missing N atom near the interface of a Si₄O₅N₂ film on Si(001), at a depth of 0.1 Å in amorphous Si₄O₅N₂ from interface 2, 3-fold coordinated by Si / TASK (remark: one site in one model; the defect moves or rebonds away from this site; includes a wider rearrangement of the stack; the same calculation in HSE06 missed its lab check) / effective correlation energy U for defect charge q = 0 -0.56 eV
interstitial oxygen in amorphous Ga₂O₃, where at net charge 0 the defect is a peroxide dumbbell, its two O ends bound to Ga at 1.95/2.10 Å and 1.93/2.01 Å respectively / hybrid DFT (HSE06) (remark: a learned potential made the glass; not checked against measurements, and a related check on crystals missed; a single hole may be bound too weakly; one site in one model) / U_eff 0.01 eV